MgCdV3O8 (P63mc, no. 186) by PBE+U => cell length a 6.021 Å, cell parameter along the c axis 9.791 Å
MnVP2 (Pmn21), -1% uniaxial strain along [100] by DFT-PBEsol => cell length a 3.042 Å, lattice parameter b 5.291 Å, cell parameter along the c axis 5.944 Å, mass density 5.827 g/cm³, ⟨d_NN⟩ 2.301 Å, distance from vanadium to the closest atom in its first coordination shell 2.294 Å
CuSbOS (R3m, no. 160), pressure: 2 GPa by DFT-PBE => cell length a 3.884 Å, cell parameter along the c axis 15.80 Å, mass density 5.632 g/cm³, ⟨d_NN⟩ 2.257 Å, distance from sulfur to the closest atom in its first coordination shell 2.271 Å, longest center-to-vertex distance in the S coordination polyhedron 2.476 Å
FePtNi6 (Pmm2, no. 25), ε_biax = -0.5% in the (001) plane by DFT-PBE => cell length a 4.119 Å, lattice parameter b 5.092 Å, cell parameter along the c axis 4.432 Å, mass density 10.77 g/cm³, ⟨d_NN⟩ 2.505 Å, distance from platinum to the closest atom in its first coordination shell 2.546 Å